Computed values

trigonal Cd2Cl6Mg (space group P-31m, No. 162) | PBE0 | theoretical VBM–CBM gap 5.9 eV
SnSi5 (space group Imm2), (010) surface, 11.9 Å film, hydrogen-capped | HSE06@PBE | electron affinity (EA) 3.4 eV
A15 AuZr3 (space group Pm-3n, No. 223), neutral point defect V_{Zr}, 32-atom host supercell, Zr-rich regime | DFT (PBE) | formation energy E_f 2.2 eV
rhombohedral B2MnO6V (space group R-3, No. 148) | HSE03 | max. atomic spin moment m_s 4.043 μB
(1 1 0)-oriented Heusler AlMn2V surface, t_film = 6.1 Å | DFT (PBEsol) (remark: doubtful) | mean nearest-neighbour distance 2.454 Å | slab thickness between the outermost nuclei 4.433 Å | smallest interatomic separation 2.421 Å
monoclinic N4Si2Sn (space group P21/m, No. 11), point defect Sb_{Si} (site 2 of 2), 1 in every 8 substituted | DFT (PBEsol) | energy of substitution 5.8 eV
TiGeSi (space group F222), (110) surface, 8.4 Å film | DFT (PBE) (remark: doubtful: it includes the strain energy of another functional's geometry) | surface formation energy 1.9 J/m2
rhombohedral ordered InTe0.5Se0.5 (space group R3m, No. 160), 2D form, layer count 1 | r2SCAN+D3(BJ) (remark: doubtful) | E_vac − E_VBM 5.6 eV